Compound	Symmetry	System	Functional	Remark	Result
ZnReF6	R-3	-	GAM	-	electron effective mass m* 3.29 m_e
LaMn2SiN	Cmcm	(100) surface, 3.8 Å film	DFT (PBEsol)	not the ground state	E_surf 1.9 J/m2
RhGa4	P-421c	-	DFT (PBEsol)	-	volume 16 Å³ per atom
YbNi4Au	F-43m	neutral Yb vacancy, 24-atom cell, from the pure elements	HSE06 hybrid DFT	doubtful: it includes the strain energy of another functional's geometry	E_form 1.5 eV